Computed values

[HSE06 on r2SCAN geometries] amorphous InGaZnO4 generated with a cooling rate of 270 K/ps, Ga atom (bonded to 4 O; 2.26 Å from the defect) at interstitial H (charge -1; as a hydroxyl; nearest metals Ga at 2.3 Å, Ga at 2.3 Å, Zn at 2.4 Å, Zn at 2.5 Å and In at 3.2 Å) (remark: such values missed their lab check; a learned potential made the glass; metals trap two of the electrons, and in HSE06 such forms are almost never as stable as charge +1; includes a lasting rearrangement of the glass; the sign means little, as η is near 1): ⁷¹Ga QCC (C_Q) = -18.0 MHz
[LAK on r2SCAN geometries] amorphous Ga2O3, Ga atom (bonded to 4 O; 3.77 Å from the defect) at an O vacancy (charge +2; the missing O was bonded to 3 Ga; nearest metals Ga at 1.7 Å, Ga at 2.0 Å, Ga at 2.0 Å, Ga at 3.0 Å and Ga at 3.5 Å) (remark: such values missed their lab check; a learned potential made the glass; includes a lasting rearrangement of the glass; the sign means little, as η is near 1): ⁷¹Ga QCC (C_Q) = 2.7 MHz
[LAK on r2SCAN geometries] amorphous 1:2:1 indium-gallium-zinc oxide, Ga atom (bonded to 4 O; 2.93 Å from the defect) at an O vacancy (charge +2; the missing O was bonded to 2 Ga and 1 Zn; nearest metals Zn at 2.1 Å, Ga at 2.7 Å, Ga at 2.9 Å, Ga at 3.3 Å and Ga at 3.3 Å) (remark: such values missed their lab check; a learned potential made the glass; includes a lasting rearrangement of the glass): ⁷¹Ga QCC (C_Q) = -34.1 MHz
[HSE06 on r2SCAN geometries] indium gallium oxide (amorphous, 1 In per 1 Ga), Ga atom (bonded to 4 O; 3.38 Å from the defect) at interstitial H (charge +1; as a hydroxyl; nearest metals In at 2.7 Å, In at 2.7 Å, Ga at 2.8 Å, In at 2.8 Å and In at 2.9 Å) (remark: such values missed their lab check; a learned potential made the glass; includes a lasting rearrangement of the glass): ⁷¹Ga QCC (C_Q) = 27.0 MHz
[r2SCAN with semicore states] amorphous 1:3:2 indium-gallium-zinc oxide, Ga atom (bonded to 5 O at 1.86 to 2.21 Å), pristine structure from quench run 3 (remark: such values missed their lab check; a learned potential made the glass): ⁷¹Ga QCC (C_Q) = 14.7 MHz